First-principles data

With r²SCAN on r²SCAN+rVV10 geometries, we obtain for a freestanding (112)-oriented tetragonal HfO2 (P42/nmc) thin film with a thickness of 8 cation layers (indexed on a 3.6 × 3.6 × 5.2 Å cell, at +3% biaxial strain, bare) (remark: not checked against measurements; it may have no barrier to the lower form; only metastable) a surface energy per unit area (mean of both faces, relative to the equally strained crystal) of 1.73 J m-2 and a ΔE vs. unstrained bulk m-phase (P21/c) of 704.9 meV per cation.
With HSE06 on r²SCAN+rVV10 geometries, we obtain for an unsupported (100) nanosheet comprising 2 cationic layers of antipolar Pbca-ZrO2 (indexed on a 10.1 × 5.3 × 5.1 Å cell, bare) (remark: not checked against measurements; it may have no barrier to the lower form; only metastable) a surface energy per unit area (mean of both faces) of 1.58 J m-2, a relative energy with the bulk monoclinic (P21/c) phase set to zero of 1378.2 meV per cation and a size of the vacuum-level shift from one face to the other of 0.00 eV.
With PBEsol on r²SCAN+rVV10 geometries, we obtain for free-standing SnO2(110) (α-PbO2-type parent phase, Pbcn, No. 60, thickness of 4 cation layers) (indexed on a 4.7 × 5.7 × 5.2 Å cell, with 2 HF taken up on each face per 39 Å² cell) (remark: not checked against measurements) a surface energy per unit area (mean of both faces, relative to the crystal and free HF at 0 K) of -0.43 J m-2, a total energy minus the energies of bulk rutile (P42/mnm) and isolated HF at 0 K of -89.0 meV per cation, an energy of the parent bulk crystal relative to bulk rutile (P42/mnm) of 42.4 meV per cation and an E_ads per HF on the clean slab (negative if exothermic) of -2.161 eV.
Calculations on a free-standing (100) film of 6 cation layers cut from antipolar orthorhombic (Pbca) Hf0.5Zr0.5O2 (indexed on a 10.0 × 5.2 × 5.1 Å cell, Hf and Zr in alternate planes, at +1.5% biaxial strain, bare) with HSE06 on r²SCAN+rVV10 geometries (remark: not checked against measurements; it may have no barrier to the lower form; only metastable) yield a surface energy per unit area (mean of both faces, relative to the equally strained crystal) of 1.75 J m-2, a ΔE vs. unstrained bulk m-phase (P21/c) of 574.4 meV per cation and a size of the vacuum-level shift from one face to the other of 0.00 eV.